r2SCAN+rVV10 run on Cu2GeTe0.733S2.267 (space group Imm2), random alloy finished: mean nearest-neighbor Cu–Te bond distance = 2.54 Å, mean nearest-neighbor Cu–S bond distance = 2.29 Å, mean nearest-neighbor Ge–Te bond distance = 2.59 Å, mean nearest-neighbor Ge–S bond distance = 2.30 Å
r2SCAN meta-GGA run on Gd₀.₆₂₅Y₀.₃₇₅TaO₄ (space group C2/c, monoclinic), random alloy finished: mean nearest-neighbor Gd–O bond distance = 2.39 Å, mean nearest-neighbor Y–O bond distance = 2.37 Å
r2SCAN+U run on Ni₀.₈₇₅Mg₀.₁₂₅O (space group Fm3̄m, cubic), random alloy finished: mean nearest-neighbor Ni–O bond distance = 2.09 Å, mean nearest-neighbor Mg–O bond distance = 2.09 Å
r2SCAN+rVV10 run on CuGa(Te₀.₇₅Se₀.₂₅)₂ (space group I4̄2d, tetragonal), random alloy finished: mean nearest-neighbor Cu–Te bond distance = 2.55 Å, mean nearest-neighbor Cu–Se bond distance = 2.42 Å, mean nearest-neighbor Ga–Te bond distance = 2.62 Å, mean nearest-neighbor Ga–Se bond distance = 2.47 Å
r2SCAN+rVV10 run on (Bi₀.₉₃₃₅Ga₀.₀₆₆₅)₂Te₃ (space group R3̄m, rhombohedral), random alloy finished: mean nearest-neighbor Bi–Te bond distance = 3.16 Å, mean nearest-neighbor Ga–Te bond distance = 3.07 Å
r2SCAN meta-GGA run on Sn₀.₅Ge₀.₅O₂ (space group P4₂/mnm, tetragonal), random alloy finished: mean nearest-neighbor Sn–O bond distance = 2.04 Å, mean nearest-neighbor Ge–O bond distance = 1.92 Å
r2SCAN+rVV10 run on Pb₀.₆₂₉Cd₀.₃₇₁Se (space group Fm3̄m, cubic), random alloy finished: mean nearest-neighbor Pb–Se bond distance = 3.04 Å, mean nearest-neighbor Cd–Se bond distance = 2.89 Å
r2SCAN meta-GGA run on ZnGe₀.₇₅Si₀.₂₅P₂ (space group I4̄2d, tetragonal), random alloy finished: mean nearest-neighbor Ge–P bond distance = 2.33 Å, mean nearest-neighbor Si–P bond distance = 2.27 Å
r2SCAN meta-GGA run on Co₂₁GeWB₆ (space group Fm3̄m, cubic), random alloy finished: mean nearest-neighbor Co–Ge bond distance = 2.34 Å, mean nearest-neighbor Co–W bond distance = 2.38 Å
r2SCAN+rVV10 run on CdSn0.367Si0.633P2 (space group I-42d), random alloy finished: mean nearest-neighbor Sn–P bond distance = 2.49 Å, mean nearest-neighbor Si–P bond distance = 2.26 Å
r2SCAN meta-GGA run on AlGaN (Al fraction 0.25) (space group P6₃mc, hexagonal), random alloy finished: mean nearest-neighbor Al–N bond distance = 1.90 Å, mean nearest-neighbor Ga–N bond distance = 1.95 Å
r2SCAN+U run on LaV₀.₆₂₅Sc₀.₃₇₅O₃ (space group P2₁/c, monoclinic), random alloy finished: mean nearest-neighbor V–O bond distance = 2.03 Å, mean nearest-neighbor Sc–O bond distance = 2.08 Å
r2SCAN meta-GGA run on La₃Ir₀.₃₇₅Nb₀.₆₂₅O₇ (space group Cmcm, orthorhombic), random alloy finished: mean nearest-neighbor Ir–O bond distance = 1.98 Å, mean nearest-neighbor Nb–O bond distance = 2.00 Å
r2SCAN meta-GGA run on (In₀.₈₉₆Lu₀.₁₀₄)₂O₃ (space group Ia3̄, cubic), random alloy finished: mean nearest-neighbor In–O bond distance = 2.19 Å, mean nearest-neighbor Lu–O bond distance = 2.22 Å
r2SCAN meta-GGA run on Hf0.375Zr0.625SiO4 (space group I41/amd), random alloy finished: mean nearest-neighbor Hf–O bond distance = 2.19 Å, mean nearest-neighbor Zr–O bond distance = 2.20 Å
r2SCAN meta-GGA run on SrW₀.₉Mo₀.₁O₄ (space group I4₁/a, tetragonal), random alloy finished: mean nearest-neighbor W–O bond distance = 1.79 Å, mean nearest-neighbor Mo–O bond distance = 1.77 Å